Computed values

- LiCaCoH6 (space group F-43m): GW (G0W0@HSE06) theoretical band gap 4.50 eV
- NaLi2Zr3Rh3Sn3 (space group Imm2): DFT-PBEsol theoretical band gap 1.33 eV
- barium strontium silver sulfide (Ba3SrAg4S6) (space group No. 8): hybrid DFT (HSE06) theoretical band gap 2.38 eV
- TaNb5Ru2 (space group I4/mmm): hybrid DFT (HSE06) theoretical band gap 0.00 eV
- magnesium molybdenum phosphide (Mg3MoP4) (space group No. 31), uniaxial strain ∥ [100]: +0.5%: B1WC theoretical band gap 1.42 eV
- selenium (space group No. 12): MN15-L theoretical band gap 0.00 eV; vs experimental value: Se (trigonal): band gap = 1.8 eV (300 K, direct)
- ZrPt2S2Te4 (space group P3m1): vdW-DF3-opt1 theoretical band gap 0.00 eV
- hcp gold (space group No. 194), uniaxial [11-20] strain of +1%, laterally clamped: OFR2 theoretical band gap 0.00 eV; vs experimental value: unstrained Au (phase not stated): band gap = 0 eV (a metal, no gap)
- SrCa5Sb3At3 (space group No. 8), at 6 gigapascals: DFT (r2SCAN) theoretical band gap 1.09 eV
- ruthenium antimonide (Ru3Sb2) (space group No. 164): optB86b-vdW theoretical band gap 0.00 eV
- ZnMgS2 (space group P4/mmm): DFT (r2SCAN) theoretical band gap 0.19 eV
- potassium calcium arsenide (KCaAs) (space group No. 129): MS1 theoretical band gap 1.91 eV
- In3AlP2As2 (space group Amm2): optPBE-vdW theoretical band gap 0.25 eV
- Ba2CuO4 (space group I4/mmm): hybrid DFT (HSE06) theoretical band gap 0.00 eV
- magnesium cadmium sulfide (Mg4CdS5) (space group No. 160), constrained to the Mg4CdSe5 lattice: hybrid DFT (HSE06) theoretical band gap 2.90 eV
- Ti2BN (space group Cmcm), +1.5% shear strain between [100] and [010]: DFT-PBEsol theoretical band gap 0.00 eV